Simulation summary

With RPBE, we obtain for diffusion of the interstitial B along the (114)[1-10] symmetric tilt grain boundary in C11b WSi2 (remark: not checked against measurements) a segregation energy from the same defect in bulk WSi2 (negative if bound) of -1.78 eV.